Calculated properties

When RuAl(110) on VB(101) (CrB structure) is calculated with r2SCAN+rVV10, the work of separation is 4.26 J/m², the work of adhesion (at most twice the metal's surface energy) is 4.26 J/m², the contact angle is 55 degrees and the spacing is 1.75 Å.
We ran r2SCAN+rVV10 on Ru (0001) bonded to LaScO3 (100) (remark: this method failed a lab check: a work of adhesion's change between two substrates) and found that its work of separation is 1.76 J/m², its work of adhesion (at most twice the metal's surface energy) is 1.76 J/m² and its contact angle is 117 degrees.
When a Sr3Ir/a-Al2O3 stack is calculated with DFT-r2SCAN (remark: a learned potential made the glass), the work function of the parted electrode is 2.527 eV.
We ran r2SCAN+rVV10 with HSE06 band edges on a P-1 HfZrO4 (001) [baddeleyite (001)]/P2/c NiWO4 (120) heterostructure and found that its valence offset (film less substrate) is 0.10 eV and its conduction offset (film less substrate) is 1.58 eV.